{"formula": "uncovered (110) face of molybdenum", "case": "surface Mo atom (bonded to 10 Mo, and to N and Mo of the adsorbate; 0.1 Å above the adsorbate-free surface's top heavy atom; one of 2 alike) beside intact adsorbed Mo(NtBu)2(NMe2)2, adsorbed at a surface density of 0.65 × 10¹⁴ per cm²", "xc": "r2SCAN on r2SCAN+rVV10 geometries", "remark": "at best metastable, as a reacted form is lower", "Bader charge of Mo (ground state) [e]": 0.26, "Bader charge of Mo (with the core hole, counting its charge) [e]": -0.21}
{"formula": "molybdenum interstitial in amorphous Ge2As3Se5", "case": "0 charge state, average over supercells", "xc": "DFT-r2SCAN", "remark": "a learned potential made the glass; the guest binds to a flaw of the glass in some cells", "Bader charge of Mo (at the start of migration) [e]": 1.11, "net spin moment (at the start of migration) [μB]": 1, "distance from Mo to its nearest atom (at the start of migration) [Å]": 2.51, "strain energy of the glass (at the start of migration) [eV]": 3.59}
{"formula": "2H-MoS2", "sg": "P6_3/mmc", "case": "Cl_S–C_S complex, 2H polytype, at the measured lattice, charge +1, atom: Mo with 1 C at 2.01 Å, 4 S at 2.40 to 2.41 Å and 1 Cl at 2.52 Å, 2.0 Å from the defect", "xc": "DFT-r2SCAN", "Bader charge of Mo (ground state) [e]": 1.33, "change in the Bader charge of Mo (from the perfect crystal) [e]": 0.07}
{"formula": "NbB2", "sg": "P6/mmm", "case": "vacancy-mediated Mo diffusion, substitutional on the Nb site, paired with V_Nb", "xc": "DFT-r2SCAN", "Bader charge of Mo (at the transition state) [e]": 0.79, "magnetic moment of Mo (at the transition state) [μB]": 0, "relaxation volume (at the transition state) [Å³]": 1.6, "shortest Mo-B distance (at the transition state) [Å]": 2.26, "shortest Mo-Nb distance (at the transition state) [Å]": 2.57}